{"formula": "non-crystalline Ga-Zn oxide of metal composition Ga:Zn = 5:1", "case": "14 O atoms (those within 4 Å of the defect) at an O vacancy (charge 0; the missing O was bonded to 3 Ga and 1 Zn; nearest metals Ga at 1.6 Å, Ga at 1.8 Å, Ga at 2.1 Å, Zn at 2.7 Å and Ga at 3.5 Å)", "xc": "r2SCAN", "remark": "not checked against measurements; a learned potential made the glass", "mean O 1s ΔBE (initial state, same atoms, defective minus defect-free) [eV]": -0.02}